Computed values

- gaseous EtCOOH, name: propionic acid: r2SCAN-D4//ωB97X-D3(BJ) IE_ad 9.92 eV
- HF-induced Ge–O bond rupture in the germanium model cluster GeH(GeH3)2–OH in aqueous media, 3 additional explicit water molecules, 1 M etchant, associative mechanism: LC-ωPBE-D3(BJ)/SMD//B3LYP-D4 (remark: this method missed its lab check) G_rel of the reactant complex (RC) at 25 °C, with the infinitely separated reactants set to zero 13.1 kJ mol⁻¹, first transition-state Gibbs energy referenced to infinitely separated reactants (germanium–fluorine bond formation and 4 hydrogen transfers, 25 °C) 64.0 kJ mol⁻¹, free energy of the adduct intermediate relative to the isolated reactants at 25 °C 11.3 kJ mol⁻¹, relative free energy of the product complex (PC) at 25 °C, with the sum of the isolated reactants set to zero 14.9 kJ mol⁻¹
- H3O⁺-assisted cleavage of the Si–O bond by H3PO4 in water for the Si(OH)2F-OSiH3 cluster model of SiO2, 3 extra explicit H2O, [preassociated etchant] = 1 M, associative alternative to the lowest-energy path found: PBE0-D3(BJ)/SMD//B3LYP-D4 (remark: this method missed its lab check) ΔG‡ at 25 °C (maximum rise in G from the reactants or any prior minimum) 62.4 kJ mol⁻¹
- h-boron nitride, ruthenium at an interstitial site: DD-RSH-CAM (remark: a lower state may be missing; less sure for a partly filled d or f shell; a charge may not be stable; this method missed its lab check) (0/−) charge transition level above the VBM 5.88 eV, (0/−) charge transition level below the CBM 0.85 eV, (−/2−) charge transition level above the VBM 6.06 eV, (−/2−) charge transition level below the CBM 0.67 eV
- gallium nitride, mercury-on-gallium substitution, total magnetic moment 1 μB for q = 0 and 0 μB for q = -1: DD-r2SCAN (0/−) charge transition level above the VBM 0.96 eV, (0/−) charge transition level below the CBM 2.73 eV [experimental value: GaN (wurtzite, P63mc): defect level above the valence band = 0.41 eV (for Hg, acceptor, Ga site)]
- Ca-Zr co-doped wurtzite AlN with 4.17% Ca and 4.17% Zr on the cation sites, stress-free, Al44Ca2Zr2N48 SQS supercell, one configuration: r2SCAN basal-plane static dielectric constant at fixed strain 8.35, static k value along c at fixed strain 10.32
- amorphous oxide of In and Ga in the atomic ratio 3:1, In atom (with a share of the trapped electrons; neighbours O at 2.11, 2.17, 2.28 and 2.58 Å; nearest metal In at 2.79 Å; 2.97 Å from the defect) at an O vacancy holding one H (charge -1; as H on metal; the missing O was bonded to 3 In and 1 Ga; nearest metals Ga at 1.6 Å, In at 2.3 Å, In at 2.6 Å, In at 3.0 Å and In at 3.6 Å): LAK ΔSCF on r2SCAN geometries (remark: not checked against measurements; a learned potential made the glass; it may ionize in a larger cell; metals trap two of the electrons, and in HSE06 such forms are almost never as stable as charge +1; without the cell's charged background, about 0.2 eV higher per unit of positive charge) In 3d chemical shift in binding energy, referenced to the average of all In sites in the defect-free film -0.57 eV
- tantalum (Im-3m, no. 229), step along [001] on the (110) surface, one atomic layer in height, derived from (320) without reconstruction, steps separated by terraces of width 11.6 Å: RPBE on rescaled PBEsol geometries (remark: the same calculation in r2SCAN+rVV10 missed its lab check) ledge formation energy per edge repeat unit 386 meV, step energy per unit length 115.7 meV/Å
- Ti-doped SnO2 (P42/mnm, 4.17% of Sn sites substituted, 1.1×10²¹ cm⁻³), periodic dopants in the neutral charge state, lattice vectors of the r2SCAN-relaxed undoped host, spin-orbit effects omitted: TASK on r2SCAN geometries (remark: not checked against measurements) mean energy of the third-lowest Ti d level in the conduction band (above the valence band edge) 5.61 eV, bottom of the third-lowest Ti d level in the conduction band (above the valence band edge) 5.13 eV, top of the third-lowest Ti d level in the conduction band (above the valence band edge) 6.12 eV, filling of the third-lowest Ti d level in the conduction band 0.0 %, share on Ti of the third-lowest Ti d level in the conduction band 44 %
- CH3NC adsorbate on the Co/Si-terminated CoSi(100) facet: rev-vdW-DF2 (remark: this method missed its lab check) ΔEf (vs. CH4(g), NH3(g), H2(g)) 2.31 eV
- the gas-phase ligand exchange Mo(CH2CHCH2)Cp(CO)2 + Al(CH3)3 → Mo(CH2CHCH2)(CH3)(CO)2 + Al(CH3)2Cp: transition-state theory with Eckart tunneling on ωB97M-V//ωB97X-D3(BJ) (remark: not checked against measurements) common logarithm of the limiting high-pressure reaction probability per collision at 100 °C -28.9, common logarithm of the limiting high-pressure reaction probability per collision at 200 °C -23.4, common logarithm of the limiting high-pressure reaction probability per collision at 300 °C -20.4, common logarithm of the limiting high-pressure reaction probability per collision at 400 °C -18.2
- CrB-type GeY, axis convention c < a < b: RPBE + Boltzmann transport with electron-phonon scattering (remark: the same calculation in r2SCAN missed its lab check on Hall coefficients for a constant mean free path; so anisotropic that a polycrystal's value can lie far from the mean) weak-field ordinary Hall coefficient at 295 K with the magnetic field along the a axis -0.529 ×10⁻¹⁰ m³/C, ordinary Hall coefficient R0 at 295 K in a weak field parallel to b (negative for electron-like carriers) 3.82 ×10⁻¹⁰ m³/C, ordinary Hall coefficient R0 in the low-field limit (T = 295 K, H ∥ c, negative for electrons) 9.03 ×10⁻¹⁰ m³/C, direction-averaged ordinary low-field Hall coefficient RH at 295 K (negative for electrons) 4.11 ×10⁻¹⁰ m³/C, μ_Hall (295 K, e-ph scattering only, from direction-averaged quantities) 14 cm² V⁻¹ s⁻¹
- a free-standing (100) film of 6 cation layers cut from β (C2/m) Ga2O3, indexed on a 12.2 × 3.0 × 5.8 Å cell, 2×1 cell, bare: LDA on r2SCAN+rVV10 geometries (remark: not checked against measurements) surface formation energy (mean of both faces) 0.78 J m⁻², energy relative to the bulk β (C2/m) phase 142.5 meV per cation, size of the vacuum-level shift from one face to the other 0.00 eV
- an O vacancy with added H near the interface of Al2O3 on Si(001), 0.2 Å into the amorphous Al2O3 from interface 1, the upper (001) face of Si against Al2O3: HSE06 (remark: one site in one model; shallow levels aren't counted; its depth differs with its charge) energetically favored charge state with EF at the VBM of silicon 1 e, equilibrium defect charge for the Fermi level at EC of Si -1 e
- Cl-terminated (-111) surface of monoclinic HfO2 with 9.2 Cl atoms per nm², reaction Hf* + Cl* + Hacac(g) → Hf(acac)* + HCl(g) at a top Hf atom (originally bonded to 4 O and 3 Cl), lateral cell area of 1.31 nm²: r2SCAN+rVV10 (remark: not checked against measurements; includes the strain of a crowded layer; may include a rearrangement of the surface) ligand uptake energy (negative = exothermic) -1.09 eV
- Al(NMe2)3 adsorbed on Si(100)-(2×1), with one OH and one H on each dimer, and every OH on the same side of the row, coverage 0.85 per nm², reacted: AlC6H19N3 (with H from the surface, on O): ωB97M-V//r2SCAN+rVV10 (remark: not checked against measurements; counts from the monomer, though the vapour can be largely dimers; other products may be lower) reactive adsorption energy E_ads vs. gas-phase adsorbate (more negative = stronger binding) -3.07 eV